| Crystal | Case | Method | Remark | Energy of the equally strained parent crystal relative to the unstrained bulk monoclinic (P21/c) phase [meV per cation] |
|---|---|---|---|---|
| a free-standing (001) film of 6 cation layers cut from tetragonal (P42/nmc) Hf0.5Zr0.5O2 | indexed on a 3.6 × 3.6 × 5.2 Å cell, Hf and Zr in alternate planes, at +1.5% biaxial strain, bare | r2SCAN on r2SCAN+rVV10 geometries | not checked against measurements | 134.3 |